DFT results

SevenNet-0 (machine-learned potential) predicts that CdLa3Y2 [P4/mmm] has an E_f of -0.09 eV/atom. HSE06 predicts that Co2GaLa [R-3m] has a cell volume per atom of 20.6 Å³ per atom. r2SCAN predicts that ordered MgSn0.25Ge0.75N2 [P1] has a cell volume per atom of 12.3 Å³ per atom. WC gives Ba2RhVO6 [Fm-3m] a cell volume per atom of 12.3 Å³ per atom. HSE06+D3 gives AgNCO [Cmcm] (remark: doubtful: it relaxed to a cell whose proportions differ from the given one's by over 8%) a cell volume per atom of 15.9 Å³ per atom. r2SCAN+SOC gives ordered HfGeSe0.5S0.5 [P4mm] a ΔH_mix relative to HfGeSe (P4/nmm) and HfGeS (P4/nmm) of 12.02 meV/atom. PBEsol gives magnesium telluride [R3m] (under biaxial strain of -1% in the (0001) plane) (remark: without LO-TO splitting) a highest optical phonon frequency at Γ of 274 cm⁻¹. r2SCAN+SOC predicts that BaSrMo2O8 [Pm] (+0.8% biaxial strain in the (100) plane) has a strain energy E_s of 0.323 meV/atom and a mean in-plane stress (negative in compression) of 0.397 GPa. CHGNet 0.3.0 (machine-learned potential) gives CaO2V [R-3m] (remark: not the ground state; without LO-TO splitting) a highest optical phonon frequency at Γ of 432 cm⁻¹. r2SCAN gives Ag2GeMgSe4 [I-4] (ε_[100] = +0.8%, uniaxial) (remark: without LO-TO splitting) a highest optical phonon frequency at Γ of 281 cm⁻¹. EAM (force field) predicts that CuAl2-type NiTa2 (under biaxial strain of +1% in the (100) plane) has a lowest Γ-point phonon frequency excluding acoustic modes (imaginary reported as negative) of 72.34 cm⁻¹. LDA gives O8Sn3Ti [C222] a ΔH_mix relative to TiO2 (I41/amd) and SnO2 (I41/amd) of 18.16 meV/atom. PBEsol predicts that Mg2CdHgS2Se2 [Pmm2] has an arithmetic mean of the Voigt and Reuss shear moduli of 15.72 GPa, an E_VRH of 42.96 GPa, a maximum zone-centre phonon frequency ω_max of the modelled cell of 336.0 cm⁻¹, a ΔH_mix relative to Cd3HgS2Se2 (Pmm2) and Mg3HgS2Se2 (Pmm2) of 0.528 meV/atom, a Poisson's ratio (Voigt–Reuss–Hill average) of 0.366 and a polycrystalline longitudinal sound velocity of 3.957 km s⁻¹. PBEsol gives Ba3SiSe2S2O [Cm] a bulk elastic modulus of 38 GPa. r2SCAN predicts that ScBiO4 [P2/c] (remark: doubtful) has a direction-averaged hole mass m_h (harmonic mean) of 2.277 mₑ. PBEsol predicts that PbSSnTe [P2/m] has a calculated energy band gap of 0.00 eV. WC gives La2GaAl2Ge [P-6m2] (+1% biaxial strain in the (0001) plane) an average DOS within approximately ±0.2 eV of the Fermi level of 0.454 states/eV per atom, a strain energy E_s of 2.427 meV/atom and a mean in-plane stress (negative in compression) of 1.647 GPa. LDA predicts that Al2BiLaO6 [R3] (remark: without LO-TO splitting) has a highest optical phonon frequency at Γ of 745 cm⁻¹. r2SCAN predicts that AsCaMg2Sb [P3m1] has a mass per unit volume of 3.664 g cm⁻³, an average nearest-neighbor distance of 2.808 Å, a lattice parameter a of 4.505 Å, a unit-cell parameter c of 7.357 Å and a mean bond length between the Sb site and its 4 nearest neighbours of 2.822 Å. HSE06 predicts that Br4Fr2ISb [I4mm] has an elastic tensor component C13 of 5.44 GPa, an elastic tensor component C33 of 11.87 GPa, an elastic tensor component C44 of 4.88 GPa, a Poisson's ratio (Voigt–Reuss–Hill average) of 0.264, a polycrystalline longitudinal sound velocity of 1.686 km s⁻¹ and an aggregate shear-wave velocity V_S of 0.955 km s⁻¹. r2SCAN gives GaScIn2N4 [Cm] (+2% biaxial strain in the (100) plane, other dimensions held) a calculated energy band gap of 1.26 eV. WC gives AuPd [I41/amd] an average DOS within approximately ±0.2 eV of the Fermi level of 0.728 states/eV per atom. PET-MAD-S 1.6 (machine-learned potential) predicts that TiPtCu [P4/nmm] (remark: without LO-TO splitting) has a highest optical phonon frequency at Γ of 269 cm⁻¹. PBEsol predicts that Li2InGaTe4 [I-4] has an E_f of -0.58 eV/atom.